Simulation summary

Q: What does hybrid DFT (HSE06) give for a complex of substitutional Hf on the Ga site and substitutional Li on the Ga site in β-Ga₂O₃ (charge +1, spin 1, on the Ga site with 4 O at a mean 1.84 Å and the Ga site with 6 O at a mean 2.00 Å, about C1 symmetry, nucleus: Ga with 6 O at 1.93 to 2.06 Å, 2.01 Å from the atom with the most spin) (remark: the isotropic part lacks core polarization)?
A: The gallium-69 hyperfine parameter along the principal axis of weakest coupling is -32.5 MHz, the ⁶⁹Ga A-tensor eigenvalue of intermediate magnitude is -32.9 MHz and the ⁶⁹Ga principal hyperfine coupling constant (largest in magnitude) is -34.1 MHz.

Task: estimate the hybrid DFT (HSE06) result for Mn on Ga's site next to a vacancy of N in wurtzite GaN (space group P63mc) (charge 0, spin 5/2, about Cs symmetry, nucleus: Ga with 4 N at 1.91 to 1.96 Å, 3.19 Å from the atom with the most spin, mean of 2 alike) (remark: the isotropic part lacks core polarization).
Answer: gallium-69 hyperfine parameter along the principal axis of weakest coupling 7.38 MHz, ⁶⁹Ga A-tensor eigenvalue of intermediate magnitude 8.15 MHz and ⁶⁹Ga principal hyperfine coupling constant (largest in magnitude) 9.76 MHz

Task: estimate the hybrid DFT (HSE06) result for a complex of substitutional B on the Ga site and a vacant As site in cubic AsGa (charge 0, spin 1/2, about Cs symmetry, nucleus: Ga with 3 As at 2.50 to 2.62 Å and 1 Ga at 2.86 Å, 4.15 Å from the atom with the most spin, mean of 2 alike) (remark: this charge is never the stable one; rough, as it's sensitive to the k-mesh; the isotropic part lacks core polarization).
Answer: gallium-69 hyperfine parameter along the principal axis of weakest coupling 52.8 MHz, ⁶⁹Ga A-tensor eigenvalue of intermediate magnitude 54.4 MHz and ⁶⁹Ga principal hyperfine coupling constant (largest in magnitude) 57.9 MHz